r²SCAN gives the neutral V_Y defect in hexagonal Y₂CSe (P6₃/mmc) (32-atom cell, chemical potentials of the pure elements) a formation energy of 7.25 eV. r²SCAN gives the (100) face of monoclinic intermetallic Rh₆CoPt₂ (C2/m) (21.6 Å slab) a magnetic moment of 0.63 μB per atom. r²SCAN predicts that rhombohedral hafnium tantalum niobium carbide Hf₂Ta₅NbC₆ (R3m) (dopants far apart) has a lattice constant a of 6.326 Å, a lattice constant c of 30.79 Å and a shortest distance between the two Nb atoms of 4.995 Å. HSE06 gives the (101̄0) face of hexagonal intermetallic MgYAl (P6̄2m) (19.0 Å slab) a calculated band gap of 0.00 eV. GGA-PBEsol gives the Zn_V defect in C15 TaV₂ (Fd3̄m) (on 1 of 16 sublattice sites) a density of states within about 0.4 eV of the Fermi level of 0.945 states/eV per atom. PET-OMat-S (machine-learned potential) predicts that monoclinic intermetallic CuPdCo₈Ni (Cm) has a volume of 11.4 Å³ per atom. r²SCAN predicts that the neutral Oᵢ defect in tetragonal zinc germanium nitride (ZnGeN₂) (I4̄2d) (32-atom cell, chemical potentials of the pure elements) (remark: doubtful: it includes the strain energy of another functional's geometry) has a formation energy of 1.96 eV. HSE06 predicts that the (100) surface of MoNi2Si2 (P4/mbm) (13.4 Å film) has a work function of 5.25 eV. PET-OMat-S (machine-learned potential) predicts that the Hf_Y defect (site 1 of 3) in triclinic yttrium nickel iodide Y₆NiI₁₀ (P1̄) (on 1 of 12 sublattice sites) has a substitution energy of 1.85 eV. r2SCAN+D3(BJ) gives a sheet of monoclinic Bi₅SbS₃Te₆ (Cm) (2 monolayers) a mean distance to the nearest neighbour of 2.931 Å, a height between the outermost atoms of 17.93 Å and a mean spacing of the layers of 10.26 Å. LDA gives the Tl_Hg defect (2-fold site) in monoclinic Hg₃PI₃ (Pm) (on 1 of 12 sublattice sites) (remark: doubtful: the moment doesn't fit the electron count, so bands are partly filled on this k-mesh) a net spin moment of the cell of 0.751 μB and a largest spin moment on one atom of 0.305 μB. r²SCAN gives the (001) surface of Sc2NO (C2/c) (8.9 Å film) a density of states within about 0.2 eV of the Fermi level of 0.301 states/eV per atom. HSEsol predicts that tetragonal barium lanthanum iron sulfide BaLa₂FeS₅ (I4/mcm) has a calculated gap between filled and empty levels of 1.328 eV and a largest spin moment on one atom of 3.407 μB. HSE06 gives orthorhombic iridium tetrafluoride (IrF₄) (Fdd2) a volume of 13.5 Å³ per atom. r2SCAN-L gives hexagonal intermetallic Pt₁₂HfIn₇ (P6̄m2) (closely spaced dopants) a density of states within about 0.4 eV of the Fermi level of 0.264 states/eV per atom. GGA-PBEsol predicts that monoclinic intermetallic Ba₃Ag₂Sn₂ (C2/m) has an elastic Debye temperature of 155.3 K. r2SCAN+D3(BJ) predicts that a neutral Mo vacancy (site 1 of 2) in Ta3Mo2 (P4/mmm) (40-atom cell, Ta-rich) has a formation energy of 3.22 eV. GGA-PBEsol predicts that the neutral V_C defect (site 2 of 6) in trigonal chromium tungsten molybdenum carbide Cr₃WMo₂C₆ (P3m1) (supercell size: 48 atoms) has a density of states within about 0.4 eV of the Fermi level of 0.327 states/eV per atom. OFR2 gives rhombohedral CuO₂Br (R3̄m) a magnetic moment of 0.21 μB per atom. r²SCAN predicts that the neutral V_Ca defect (site 2 of 2) in rhombohedral calcium iridium silicide Ca₂IrSi (R3m) (28-atom cell, chemical potentials of the pure elements) has a formation energy of 2.51 eV. rVV10 gives a sheet of Sr2ZnO2I2 (I4/mmm) (2 layers) an electron affinity of 4.05 eV. r²SCAN gives monoclinic scandium platinum selenide Sc₆PtSe₅ (C2/m) a volume of 20.8 Å³ per atom. r²SCAN predicts that ScCo (Pm-3m) has a lattice constant a of 3.139 Å, a density of 5.580 g/cm³, a mean distance to the nearest neighbour of 2.718 Å and a shortest distance between two atoms of 2.718 Å. Measurements on it find a = 3.16 Å (CsCl type). GGA-PBEsol predicts that monoclinic intermetallic Ti₈Pd₂CoCu (C2/m) (remark: doubtful: it relaxed to a cell whose proportions differ from the given one's by over 8%) has a formation energy of -0.31 eV per atom.